## bare α-Al2O3(0001), F atom (bonded to Xe, and to Al of the surface) of intact adsorbed XeF2, coverage 0.73 per nm²
PBEsol ΔSCF on r2SCAN+rVV10 geometries results
remark: its lab check passed, but had no case like this; at best metastable, as a reacted form is lower; less sure, as electrons probably drifted into a level that the hole pulls down
F 1s BE (vs. E_vac of the adsorbate-free surface, one-point calibration to experiment): 690.82 eV

## amorphous HfO2 with 6.7 OH groups/nm², F atom (bonded to Hf, and to Hf of the surface; one of 3 alike) of intact adsorbed HfF4, coverage 0.84 per nm²
r2SCAN ΔSCF on r2SCAN+rVV10 geometries results
remark: its lab check passed, but had no case like this; one small patch, and a learned potential made the glass
F 1s BE (vs. E_vac of the adsorbate-free surface, one-point calibration to experiment): 689.36 eV

## amorphous SiO2 with 4.1 OH groups/nm², F atom (in a molecule with no bond to the surface; bonded to Cl; accepting an H bond from O; one of 2 alike) of intact adsorbed ClF3, coverage 0.69 per nm²
PBEsol ΔSCF on r2SCAN+rVV10 geometries results
remark: its lab check passed, but had no case like this; one small patch, and a learned potential made the glass; the surface is metastable, as it has a lower form
F 1s BE (vs. E_vac of the adsorbate-free surface, one-point calibration to experiment): 690.96 eV